{"formula": "FeNi9Cu2", "sg": "P4/mmm", "xc": "GGA-PBEsol", "density of electronic states g(E) within roughly 0.4 eV on either side of the Fermi level [states/eV per atom]": 1.179, "spin polarization P close to the Fermi level [%]": -49.63, "maximum atom-resolved spin moment [μB]": 2.717}
{"formula": "HfMo6P4", "sg": "P-6m2", "case": "at 1.5 gigapascals", "xc": "HSEsol", "density of electronic states g(E) within roughly 0.4 eV on either side of the Fermi level [states/eV per atom]": 0.462}
{"formula": "NbSi", "sg": "F-43m", "xc": "DFT-LDA", "density of electronic states g(E) within roughly 0.4 eV on either side of the Fermi level [states/eV per atom]": 1.056}
{"formula": "La3Au3Al4Ga2", "sg": "Cm", "case": "+3.6% shear, axes [001] and [010]", "xc": "GGA-PBEsol", "density of electronic states g(E) within roughly 0.4 eV on either side of the Fermi level [states/eV per atom]": 0.519, "total energy per atom referenced to zero strain [meV per atom]": 2.482, "τ_shear [GPa]": 1.004}